Computed values

2H-YCuO₂ | r2SCAN's harmonic phonons, and in part a learned potential's expansion of a structure that it relaxed and DFT didn't | band gap shift due to zero-point motion, with phonons from r2SCAN: -295 meV | band-gap shift ΔEg at 300 K from the static-lattice value, using r2SCAN phonons: -419 meV | band gap temperature coefficient near 300 K (r2SCAN phonons): -0.621 meV/K